{"formula": "Ga at the coincidence interface of Cu(111) with Ta-terminated trigonal Ta2N(0001)", "case": "most stable site, one solute atom per 0.72 nm², matched at 13:9 surface cells, rotated by 13.9°, Ta2N strained by -1.2% and -1.2%", "xc": "r2SCAN", "remark": "an idealized interface, with no sites tried inside the Ta2N", "solute-to-nearest-Cu distance for the Ga solute [angstrom]": 2.40, "solute-to-nearest-Ta distance for the Ga solute [angstrom]": 2.72, "Bader charge of the Ga solute [e]": -0.03, "V_Voronoi of the Ga solute [Å³]": 12.8}